## HfMgSe3 (space group R-3)
r2SCAN+rVV10 results
ΔHf: -1.46 eV per atom

## Ti3La4O12 (space group R-3)
DFT-r2SCAN results
ΔHf: -3.65 eV per atom

## TiSi (titanium monosilicide) (space group P213)
DFT-r2SCAN results
ΔHf: -0.47 eV per atom
experimental value: TiSi (Pnma): formation enthalpy = -39.2 kcal/mol (298 K)

## RuWV6 (space group P4/mmm)
DFT-r2SCAN results
ΔHf: -0.20 eV per atom

## Ti2MnO6 (space group Pnnm)
r2SCAN+U results
ΔHf: -2.80 eV per atom

## Al24SnGe4TcO48 (space group P2)
DFT-r2SCAN results
ΔHf: -2.94 eV per atom

## LaLi2SiN3 (space group C2/m)
DFT-r2SCAN results
ΔHf: -1.12 eV per atom

## Al7As3S6 (space group F222)
r2SCAN+rVV10 results
ΔHf: -0.95 eV per atom

## Sn7HgSr8O24 (space group P-1)
r2SCANh results
ΔHf: -2.29 eV per atom

## AlGa2InHg2S8 (space group C2)
HSE06+D3 results
ΔHf: -0.72 eV per atom

## PtCs2Te2S (space group P21/m)
r2SCAN+rVV10 results
ΔHf: -0.93 eV per atom

## Al3RuO6 (space group C2)
DFT-r2SCAN results
ΔHf: -2.68 eV per atom

## K2NaSc4Cu5Sn5 (space group P3m1)
r2SCAN+rVV10 results
ΔHf: -0.43 eV per atom

## forsterite (Mg2SiO4) (space group Pnma)
DFT-r2SCAN results
ΔHf: -3.08 eV per atom
experimental value: formation enthalpy = -3.22 eV/atom (forsterite)

## Mg9Sr2K16NF35 (space group Imm2)
r2SCAN+rVV10 results
ΔHf: -3.37 eV per atom

## Sn3Pt2Mg (space group I-42d)
DFT-PBEsol results
ΔHf: -0.59 eV per atom

## NaLiCdSnS4 (space group P2/c)
HSE06+D3 results
ΔHf: -0.98 eV per atom

## BeAg24Ca7F48 (space group Cm)
DFT-r2SCAN results
ΔHf: -2.05 eV per atom

## TaZr2LiC2S2 (space group P63mc), spin-restricted
DFT-r2SCAN results
ΔHf: -1.31 eV per atom

## Ta2SiB3 (space group Cmcm)
DFT-r2SCAN results
ΔHf: -0.61 eV per atom

## Mg2GeO4 (magnesium orthogermanate) (space group Imma)
DFT-r2SCAN results
ΔHf: -2.52 eV per atom

## Sc2MgC (space group P3m1)
DFT-PBEsol results
ΔHf: -0.33 eV per atom

## La2Mo3O12 (lanthanum(III) molybdate) (space group C2/c)
r2SCANh results
ΔHf: -2.72 eV per atom
experimental value: formation enthalpy = -4324 kJ/mol (monoclinic)

## LaCoGe (space group P4/nmm), no spin
DFT-r2SCAN results
ΔHf: -0.54 eV per atom